First-principles data

Task: estimate the optB88-vdW//rev-vdW-DF2 result for the reaction Rh(Me-amd)(CO)2* → Rh(CO)2* + Me-amd* on Rh(111) precovered with 15.9 Zn per nm² (1.57 nm² cell, Me-amd: N,N'-dimethylacetamidinate) (remark: the same calculation in rev-vdW-DF2 missed its lab check on clean surfaces' barriers; the saddle is mainly another motion than the bond's breaking).
Answer: ETS − EIS, with the adsorbed reactant as initial state 0.19 eV, saddle-point energy with respect to the gaseous reactant -1.26 eV and ΔEa,app (covered − clean), with gas-phase reference states 2.00 eV

Q: What does rev-vdW-DF2 give for the reaction Ru(C6H6)(chd)* → Ru(chd)* + C6H6* on Ru(10-15) precovered with 5.9 O per nm² (1.69 nm² cell, chd: 1,3-cyclohexadiene) (remark: this method missed its lab check on clean surfaces' barriers; the layer rearranges into a higher form than its reference, and a lower one may exist; an adsorbate's ring lies on the surface, and has nearly left its metal; the search may have missed a lower arrangement of the layer)?
A: The ETS − EIS, with the adsorbed reactant as initial state is 0.32 eV.

Q: What does rev-vdW-DF2 give for the reaction Ir(EtCp)(cod)* → Ir(cod)* + (EtCp)* on Ir(211) precovered with 5.5 H per nm² (1.82 nm² cell, cod: 1,5-cyclooctadiene) (remark: this method missed its lab check on clean surfaces' barriers; an adsorbate's ring lies on the surface, and has nearly left its metal; the barrier may be far too high, as the path may not begin at the reactant's lowest pose; DFT didn't follow the whole path)?
A: The ETS − EIS, with the adsorbed reactant as initial state is 2.47 eV.

Q: What does rev-vdW-DF2 give for the reaction MoO(OH)I2* → MoOI2* + OH* on Mo(111) (remark: this method missed its lab check)?
A: The ETS − EIS, with the adsorbed reactant as initial state is 0.34 eV.